DFT results

- La2Au2Ga [P4/mbm], (100) surface, 15.7 Å film: TASK work function φ 2.3 eV
- ordered RuAs1.5P0.5 [Pm, no. 6], Re_Ru (next to 5 As and 1 P), 1 of 8 replaced: PBEsol (remark: doubtful: the moment doesn't fit the electron count, so bands are partly filled on this k-mesh) net magnetic moment of the simulation cell (spin only) 0.501 μ_B, largest single-site spin moment (m_max) 0.226 μ_B
- HgZn2S3 [Cmc21, no. 36], (010)-oriented surface, 10.2 Å thin film: Stillinger-Weber (force field) E_surf 1.0 J m-2
- InSbSe2 [R-3m, no. 166]: PBEsol (remark: without LO-TO splitting) ω_max(Γ) 142 cm-1
- HfNbNiSi2 [C2/m, no. 12], Mn_Ni, 1 of 6 replaced: HISS density of electronic states g(E) within roughly 0.4 eV on either side of the Fermi level 0.320 states/eV per atom
- Ti2InN [R3m, no. 160], (11-20)-oriented surface, 9.1 Å thin film: HSE06 work function φ 3.4 eV
- MnCo4Ga3 [Pmmm, no. 47], Vac_Ga⁰ (8-fold site), supercell of 32 atoms: r²SCAN density of electronic states g(E) within roughly 0.4 eV on either side of the Fermi level 0.612 states/eV per atom, spin polarization near the Fermi level -20.78 %, net magnetic moment of the simulation cell (spin only) 30.13 μ_B, largest single-site spin moment (m_max) 3.408 μ_B
- Zr5BN4 [I4/m, no. 87], Hf_Zr (next to 1 B and 5 N), 1 of 15 replaced: r²SCAN lattice parameter a 7.353 Å, lattice constant c 4.627 Å, average of the 6 shortest interatomic distances from the doping site 2.292 Å, relative change in mean atomic volume -0.254 %
- MgTiTa [P4/nmm, no. 129], Mo_Ta, 1 of 8 replaced: MS1 (remark: doubtful: it includes the strain energy of another functional's geometry) substitution energy E_sub -0.3 eV
- Sr4CdInSnSi [Cm]: r²SCAN enthalpy of formation -0.5 eV/atom
- Sc2Rh6B [Fm-3m, no. 225]: MACE-MPA-0 (machine-learned potential) enthalpy of formation -0.8 eV/atom
- GdCuS2 [P21/c, no. 14]: PBEsol magnetic moment per atom 1.8 μ_B/atom